Q: What does DFT (r2SCAN) give for N on O's site next to Zr on La's site in hexagonal La2O3 [P-3m1] (charge -2, at a 6-fold site of O, Cs symmetry)?
A: The bond length r(N–Zr) in the defect centre is 2.088 Å and the total magnetic moment (spin contribution) is 0 Bohr magnetons.